Calculated properties

Compound; Space group; Theory; Calculated band gap [eV]
tetragonal MoIr₄Al₅; P4/mmm; HSEsol; 0.00